formula & space group & method & optimally tuned short-range exact-exchange fraction [%] & Wannier function spread (tuning orbital) [Å²] \\
\hline
MoSc₂O₆ & P321 & an optimally tuned hybrid (PBE-based) & 19.8 & 1.20 \\
defect chalcopyrite CdIn2Te4 & I-4 & an optimally tuned hybrid (PBE-based) & 30.4 & 3.54 \\
ordered In₁.₅Ga₀.₅O₃ & R3̄ & an optimally tuned hybrid (PBE-based) & 22.8 & 1.40 \\
Ba5Ga6O14 & Cmc21 & an optimally tuned hybrid (PBE-based) & 26.5 & 1.38 \\